r2SCAN+rVV10 gives the reaction 1/2 Cl2(g) → Cl(surface) on Cl-covered Rh(111) at a coverage of 12.1 Cl atoms/nm², starting from the clean surface (0.75 nm² supercell) (remark: this method missed its lab check; a rebuilt layer, which a real surface needn't reach; r2SCAN+rVV10's magnetism here may be an artefact) an average reaction energy from zero to this coverage of -1.60 eV and a coverage-averaged reaction energy, 8.0 nm⁻² → this coverage of -0.74 eV.
PBEsol on HSE06 geometries gives Fe_Ga-Zn_Ga in monoclinic gallium oxide (charge +1, spin 3/2, on the Ga site with 4 O at a mean 1.84 Å and the Ga site with 6 O at a mean 2.00 Å, about C1 symmetry, nucleus: Ga with 6 O at 1.91 to 2.16 Å, 3.09 Å from the atom with the most spin) (remark: the ground state is unsure; the isotropic part lacks core polarization) a ⁶⁹Ga isotropic hyperfine coupling of 12.2 MHz and a ⁶⁹Ga anisotropic hyperfine parameter b (A∥ = a + 2b) of 1.86 MHz.
optB86b-vdW on r2SCAN geometries gives dissolved Ga in VN (vanadium nitride) (P-6m2, #187) (chemical potentials bounded by the elemental phases or spontaneous vacancy formation, competing compounds not considered) (remark: not checked against measurements) an activation energy for interstitial diffusion at equilibrium under V-rich conditions, referenced to the most stable site of 7.60 eV and an activation energy for interstitial diffusion at equilibrium under N-rich conditions, referenced to the most stable site of 10.34 eV.
rev-vdW-DF2 predicts that the reaction Ni(CO)4* → Ni(CO)3* + CO* on Ni-terminated δ-Ni2Si(100) (axes b < a < c) precovered with 13.4 Si per nm² (supercell area of 1.05 nm²) (remark: this method missed its lab check on clean surfaces' barriers; the surface itself rearranges) has an activation energy from the adsorbed reactant of 0.47 eV.
HSE06 gives Y on Zr's site next to a vacancy of O in monoclinic ZrO2 (P21/c) (in its lowest form at each charge) (remark: the supercell may bias an open shell's anisotropy; not checked against measurements) a ΔEf (q = 0) at a hydrostatic volume change ΔV/V0 = -1.5% of 74 meV, a ΔEf (q = 0) at a hydrostatic volume change ΔV/V0 = +1.5% of -73 meV, a change in defect formation energy at -2% biaxial strain in the (001) plane for charge state 0 of 74 meV, a change in defect formation energy at +2% biaxial strain in the (001) plane for charge state 0 of -120 meV, a ΔEf (q = 0) at -1% strain under uniaxial stress along [100] of 27 meV and a ΔEf (q = 0) at +1% strain under uniaxial stress along [100] of -30 meV.
r2SCAN+rVV10 gives the band of the O-H stretch of hydrogen-bonded OH bonded to two Zn (one mode per cell) at the reacting site after the step O-SiH2(NEt2)* + H2O → O-SiH2(OH)* + HNEt2 (earlier: SiH2(NEt2)2 binds at O-H and loses NEt2 as HNEt2) on OH-terminated amorphous InGaZnO4 (6.9 OH nm⁻²) (1.2 nm² surface cell) (remark: such values missed their lab check in r2SCAN+rVV10; one small patch, and a learned potential made the glass; the product may have lower forms) a ν̃_harm of 3652 cm⁻¹ and a harmonic band position after H → D exchange of 2660 cm⁻¹.
PBEsol ΔSCF on r2SCAN+rVV10 geometries predicts that a C atom (in C5H7CuO2; bonded to O and 2 C; one of 2 alike) of the adsorbed product of the step O-H* + Cu(acac)2 → O-Cu(acac)* + Hacac on hydroxylated α-cristobalite SiO2(101) (single silanols, 4.9 OH/nm²) (surface concentration Γ = 0.61 nm⁻²) (remark: not checked against measurements; the product may have lower forms) has a ΔBE(C 1s) vs. gas-phase CH4 (reference C bonded to 4 H) of 1.98 eV.
r²SCAN gives Rh migration by the vacancy mechanism in RuSi (Pm-3m) (on Ru's site, paired with a vacancy of Ru) a net Bader charge of the Rh atom in the transition state of -0.85 e, a transition-state rhodium magnetic moment of 0 μB, a saddle-point relaxation volume of 3.5 Å3, a minimum Rh-Si distance at the transition state of 2.50 Å and a minimum Rh-Ru distance at the transition state of 2.86 Å.
HSE06 predicts that N_O-Si_Al in rhombohedral lanthanum aluminate (R-3c, #167) (most favourable atomic arrangement for each defect charge) (remark: rough, as the host's stress is far from linear; the supercell may bias an open shell's anisotropy; not checked against measurements) has a defect level E(+4/+1) − Ev, hydrostatic strain with ΔV/V₀ = -1.5% of 1.148 eV, a defect level E(+4/+1) − Ev, hydrostatic strain with ΔV/V₀ = +1.5% of 1.366 eV, a CTL (+4/+1) referenced to the valence band edge, +2% in-plane biaxial strain on (001) of 1.407 eV and a Fermi level above EV at which the stable charge state changes between +4 and +1, for the lowest-energy defect orientation at -1% strain under uniaxial stress along [100] of 1.160 eV.
rev-vdW-DF2//r2SCAN+rVV10 predicts that the ligand transfer F* + MoO2Cl2 → Cl* + MoO2FCl, which hands Cl to a top La atom (originally bonded to 9 F) on LaF3(0001) surface (1.33 nm² supercell) (remark: not checked against measurements; other bonds change too) has a reaction energy from the separated reactants to the separated products of -0.04 eV, a reaction energy to the adsorbed products, referenced to the separated reactants, excluding desorption of -1.05 eV and an E_des(product) of 1.01 eV.
LC-ωPBE-D3(BJ)/SMD//B3LYP-D4 gives the aqueous oxidation of the Si-Sn bond of SiH2(OH)-SnH3 (a cluster model of SiGeSn) by HO2⁻ (3 further explicit waters, etchant at 1 mol/L, multistep oxidation) (remark: this method missed its lab check) an activation free energy at 25 °C (largest rise from the reactants or any earlier minimum) of 44.9 kJ mol⁻¹ and a log₁₀(k_TST/s⁻¹) per bond (25 °C, [etchant] = 1 M) of 4.9.
harmonic transition-state theory on rev-vdW-DF2 gives the reaction Sc(MeCp)3* + H* → Sc(MeCp)2* + MeCpH* on Al/Sc-terminated Al3Sc(111) precovered with 6.9 H per nm² (2.03 nm² cell, MeCpH: 1-methylcyclopentadiene) (remark: this method missed its lab check on clean surfaces' barriers; the surface itself rearranges; the layer rearranges into a higher form than its reference, and a lower one may exist; the search may have missed a lower arrangement of the layer; the path may rise further; the barrier may be too low, as DFT didn't follow the whole path; only an estimate, as no saddle converged; may be too fast, as any rise to the separated fragments isn't counted) a log10 of the forward rate constant in s⁻¹ at 200 °C, per site at unit coverages of -1.5, a log10 of the forward rate constant in s⁻¹ at 300 °C, per site at unit coverages of 1.2 and a log10 of the forward rate constant in s⁻¹ at 400 °C, per site at unit coverages of 3.1.